formula	space group	system	method	HSE06 driving force for photocatalytic H₂ evolution at pH 7 [eV]	band-edge overpotential for oxygen evolution χ(O₂) at pH 7 (HSE06) [eV]	limiting driving force for water splitting at pH 7 (HSE06) [eV]
TiSnO3(0001)	No. 148	against: water	band alignment (HSE06, as a correction to r2SCAN)	1.18	0.11	0.11